formula & space group & case & functional & remark & result \\
\hline
supported Au_2 cluster on bare TiC(100) & - & energetically best arrangement flat on the substrate & r²SCAN+rVV10 & - & closest Au···Au contact within the cluster 2.70 angstrom; shortest interatomic distance to C in the surface 2.22 angstrom; cluster charge by Bader (QTAIM) partitioning -0.40 e; cluster-projected net spin moment, Hirshfeld scheme 0.0 μ_B; cluster–substrate binding energy excluding the relaxation of the detached cluster (positive = bound) 3.28 eV \\
wurtzite gallium nitride & - & pair made of Si on the Ga site and a vacancy on the N sublattice, spin state with total moment 1 μB for defect charge +3 and 0 μB for defect charge +2, metastable form of the defect at charge +3 & HSE06 & one charge is never the lowest (negative U); the pair isn't bound at some charges; such values missed their lab check & emission FWHM at 0 K for electron capture in charge state +3 0.44 eV \\
bare Ru(0001) & - & reaction NH3 → NH2* + H*, 1.01 nm² cell & r²SCAN+rVV10 & - & N–H separation at the saddle point for the bond that breaks 1.41 angstrom; TS imaginary frequency (lower bound) 1248 cm-1; ZPE(TS) − ZPE(separated reactants) -0.07 eV \\
anatase TiO2 with 1 Pb for Ti and 2 F for O in 8 formula units & - & lowest arrangement found, stress-free, space group P-42m & DD-PBE0 on r²SCAN+rVV10 geometries & not checked against measurements & calculated band gap 3.41 eV \\
aqueous cleavage of the B-N bond of B(OH)2-NHBH2 (a cluster model of boron nitride) by OH⁻ & - & 3 extra explicit H2O, [etchant] = 1 M, associative pathway & ωB97M-V/SMD//B3LYP-D4 & this method missed its lab check & electronic complexation energy (reactant complex minus separated reactants) -58.0 kJ/mol; electronic energy of the first transition state (B–O bond formation with hydrogen transfer) with respect to the isolated reactants -14.0 kJ/mol; electronic energy of the adduct intermediate relative to the separated reactants -76.4 kJ/mol; electronic energy of TS2 (B-N bond cleavage and H transfer) relative to the separated reactants 17.7 kJ/mol; Eel(product complex) − Eel(separated reactants) -93.1 kJ/mol \\
CH3CC adsorbed at the Al-terminated γ-TiAl(110) surface & - & - & rev-vdW-DF2 & - & minimum adsorbate–surface C–Ti distance 2.04 angstrom; minimum adsorbate–surface C–Al distance 2.06 angstrom; d_max(C-C) within the adsorbate 1.52 angstrom; longest carbon-hydrogen bond length in the adsorbate 1.11 angstrom \\
interstitial fluorine in amorphous indium gallium zinc oxide (In:Ga:Zn = 1:1:2) & - & charge -1, as a fluoride ion, with F bonded to Zn at 2.00 Å, Zn at 2.39 Å, In at 2.49 Å & r²SCAN & a learned potential made the glass & highest harmonic frequency from a partial Hessian of the defect atoms only 345 cm-1; Bader charge q_Bader of that F -0.81 e \\
amorphous InGaZnO4 (cooled at 3 K/ps) & - & O atom (bonded to 1 In and 2 Ga; 2.37 Å from the defect) at an O vacancy holding one H (charge -1; as H on metal; the missing O was bonded to 2 In, 1 Ga and 1 Zn; nearest metals Zn at 1.7 Å, Ga at 1.7 Å, In at 2.0 Å, In at 2.3 Å and Zn at 3.2 Å) & LAK on r²SCAN geometries & such values missed their lab check; a learned potential made the glass; it may ionize in a larger cell; metals trap two of the electrons, and in HSE06 such forms are almost never as stable as charge +1 & C_Q (e²qQ/h) of ¹⁷O 3.43 MHz \\
dissociation of adsorbed CH2NCHC(CH2)O into adsorbed CH2C(O)CHNCH and H on Cu(111) & - & - & rev-vdW-DF2 & not checked against measurements & reaction energy with each species adsorbed separately 0.75 eV \\
zinc blende gallium arsenide & - & pair made of B on the Ga site and a vacancy on the Ga sublattice, charge -3, Cs symmetry, local vibrational mode: the 2nd highest of 3 & r²SCAN & - & harmonic vibrational wavenumber 466 cm-1; harmonic vibrational frequency (64-site supercell, single k-point) 473 cm-1; harmonic vibrational frequency with the defect's ¹¹B replaced by ¹⁰B 488 cm-1 \\
MoSi2(10-11) surface reaction CH3NH2* → CH2NH2* + H* (hexagonal crystal structure, Si-terminated slab) & - & - & harmonic transition-state theory on optB88-vdW//rev-vdW-DF2 & the same calculation in rev-vdW-DF2 missed its lab check on barriers; the surface itself rearranges & 300 °C reverse rate constant per site at unit coverages, log10(k/s⁻¹) 0.1 \\
amorphous multicomponent oxide with In, Ga and Zn cations in a mole ratio of 1:2:1 & - & O atom (bonded to 1 In, 1 Ga and 1 Zn; 2.60 Å from the defect) at an O vacancy holding two H (charge 0; as two H on metals; the missing O was bonded to 1 In, 2 Ga and 1 Zn; nearest metals Zn at 1.9 Å, Ga at 2.0 Å, In at 2.2 Å, Ga at 3.0 Å and Ga at 3.2 Å) & r²SCAN & not checked against measurements; a learned potential made the glass; includes a lasting rearrangement of the glass; with the core hole its sign may differ & O 1s binding energy shift in the initial-state approximation, relative to the O mean in the pristine film -0.12 eV; initial-state oxygen 1s core-electron binding energy minus that of the same atom without the defect 0.18 eV \\
amorphous multicomponent oxide with In, Ga and Zn cations in a mole ratio of 3:1:2 & - & Zn atom (bonded to 4 O; 3.79 Å from the defect) at an O vacancy holding one H (charge +1; as H on metal; the missing O was bonded to 2 In, 1 Ga and 1 Zn; nearest metals Zn at 1.8 Å, In at 2.0 Å, In at 2.1 Å, Ga at 2.8 Å and Ga at 3.5 Å) & r²SCAN & such values missed their lab check; a learned potential made the glass & C_Q(⁶⁷Zn) -18.5 MHz; electric field gradient asymmetry parameter 0.51 \\
W(110) (clean surface) & - & reaction Mo(NtBu)2(NMe2)2 → Mo(NtBu)2(NMe2)* + NMe2* (Mo(NtBu)2(NMe2)2 = bis(tert-butylimido)bis(dimethylamido)molybdenum) at a full inhibitor layer of pyridine (bound by pyridine → C5H4N* + ½ H2; 4.7 per nm²), 1.48 nm² supercell, gas pressure 10 Pa & transition-state theory on r²SCAN+rVV10 & not checked against measurements; a structure isn't fully relaxed; from a constrained structure, not a true saddle; with estimated vibrations & log10 of the first-order pre-exponential factor for reaction of the adsorbed species in s⁻¹ at 250 °C 9.3; log10 of the forward rate constant from the adsorbed state (s⁻¹) at 250 °C -59.5 \\
free-standing (110) slab of nonpolar orthorhombic (Pbcn) Hf0.5Zr0.5O2 with 4 cation layers & - & indexed with a = 5.0 Å, b = 5.7 Å, c = 5.2 Å, alternating Hf/Zr layers, no adsorbates & one-shot HSE06 on r²SCAN+rVV10 orbitals and geometries & this method missed its lab check; the k-mesh can miss a band edge & bulk-referenced ionization potential (average of the two surfaces) 7.67 eV \\
HfF4 (bulk) & C2/c & etch reaction HfF4(s) + 2 Hhfac(g) → HfF2(hfac)2(g) + 2 HF(g) & RPBE//r²SCAN+rVV10 & only r2SCAN+rVV10 has a lab check's verdict & net reaction energy per atom removed 0.81 eV \\